Calculated properties

Crystal; Space group; Functional; Site magnetic moment (max.) [μB]; Js [T]; Energy advantage of parallel spin alignment over the best alternative arrangement [meV per magnetic atom]
BaMnSi2O6; I4/m; r2SCAN+U; 4.06; 0.00; -48